When a (10-11) slab of Hf₂W₃Re (#166) is calculated with r2SCAN, the electron work function is 3.1 eV.
When the (0001) surface of Ta2C (R-3m) is calculated with r2SCAN, the electron work function is 5.0 eV.
When a (010) slab of barium monosilicide (#63) is calculated with r2SCAN, the electron work function is 1.5 eV.
We ran LDA on the (100) surface of Zr4MoGe3 (I4/mcm) and found that its electron work function is 4.0 eV.
When the (100) surface of Ru2NbAl (Fm-3m) is calculated with r2SCAN, the electron work function is 3.6 eV.
We ran r2SCAN on a (0001) slab of Ti₂Ta₃Hg₂C₄ (#164) and found that its electron work function is 4.5 eV.
When a (211) slab of YHfIr₂ (#225) is calculated with r2SCAN, the electron work function is 3.5 eV.
We ran r2SCAN on a (210) slab of PtCd (#198) and found that its electron work function is 4.3 eV.
We ran r2SCAN on the (10-10) surface of CrAs (P63/mmc) and found that its electron work function is 5.3 eV.
We ran r2SCAN on a (10-14) slab of AlTaN₂ (#194) and found that its electron work function is 4.0 eV.
We ran r2SCAN on a (210) slab of NiPt₃Si₄ (#11) (nonmagnetic calculation) and found that its electron work function is 5.2 eV.
When a (130) slab of HfZn (#63) is calculated with PBEsol, the electron work function is 4.3 eV.